r²SCAN run on Zr2Si/CdZnTe2(110) Schottky contact finished: interfacial energy = 0.45 J m-2
r²SCAN run on TiGa3 on ZnO(0001) finished: interfacial energy = -2.28 J m-2
r²SCAN run on Zr2Si/CdTe(001) Schottky contact finished: interfacial energy = 0.35 J m-2
r²SCAN run on Y/Cd2SeTe(110) Schottky contact finished: interfacial energy = -2.26 J m-2
r²SCAN run on HfAl3 on ZnO(0001) finished: interfacial energy = -3.48 J m-2
r²SCAN run on ScB2 on Cd2SeTe(001) finished: interfacial energy = 0.43 J m-2
r²SCAN run on ZrAg/6H-SiC(0001) Schottky contact finished: interfacial energy = 1.64 J m-2
r²SCAN run on Tb on β-Ga2O3(001) finished: interfacial energy = -5.77 J m-2
r²SCAN run on Ca5Sb3/SiGe(110) Schottky contact finished: interfacial energy = 0.49 J m-2
r²SCAN run on Cd/AlAs(001) Schottky contact finished: interfacial energy = 0.65 J m-2
r²SCAN run on Rh/ZnO(0001) Schottky contact finished: interfacial energy = 2.00 J m-2
r²SCAN run on Cd on 6H-SiC(000-1) finished: interfacial energy = 1.66 J m-2